DFT results

Au3In2Ga2 in C2/m, monoclinic; r2SCAN; Au–Ga nearest-neighbor distance: 2.55 angstrom; Au–In nearest-neighbor distance: 2.79 angstrom
Cs2PoBr4Cl2 in I4/mmm, tetragonal; r²SCAN+rVV10; Po–Cl nearest-neighbor distance: 2.61 angstrom; Po–Br nearest-neighbor distance: 2.76 angstrom; Cs–Br nearest-neighbor distance: 3.82 angstrom
CoIr2 in I4/mmm, tetragonal; r2SCAN; Co–Ir nearest-neighbor distance: 2.60 angstrom
Ca4GeI5 in C2/m, monoclinic; r²SCAN+rVV10; Ca–Ge nearest-neighbor distance: 2.98 angstrom; Ca–I nearest-neighbor distance: 3.10 angstrom
NdCo2Al8 in Pbam, orthorhombic; r2SCAN; Co–Al nearest-neighbor distance: 2.31 angstrom; Nd–Al nearest-neighbor distance: 3.13 angstrom
SrZnNi2F8 in Cmmm, orthorhombic; r²SCAN+U; Ni–F nearest-neighbor distance: 1.98 angstrom; Zn–F nearest-neighbor distance: 2.00 angstrom; Sr–F nearest-neighbor distance: 2.34 angstrom
TeSe2 in P21/c; r²SCAN+rVV10; distance between nearest selenium atoms: 2.38 angstrom; Te–Se nearest-neighbor distance: 2.60 angstrom
BaNi4Si12 in Im-3, cubic; r2SCAN; Ni–Si nearest-neighbor distance: 2.31 angstrom; Ba–Si nearest-neighbor distance: 3.20 angstrom